Simulation summary

- Na3Cu3SeS2 (Cmcm): r2SCAN+rVV10 energy relative to the most stable decomposition products 31 meV/atom